Computed values

- Ga3Al5As7Sb (Cm, no. 8), neutral Al_As defect (site 6 of 7), 32-atom cell: r²SCAN mean outward displacement of first-shell atoms from the defect site 0.095 Å, max. displacement of host atoms 0.123 Å
- Sc2Cu2In (P4/mbm), (100) surface, 14.3 Å film: AM05 average DOS within approximately ±0.2 eV of the Fermi level 0.874 states/eV per atom
- NbAs2 (C2/m), Cu substituting for As (8-fold site), 1 in 24: HSE06 energy of substitution 2.8 eV
- NaInAs (P-1): r²SCAN bulk modulus 31 GPa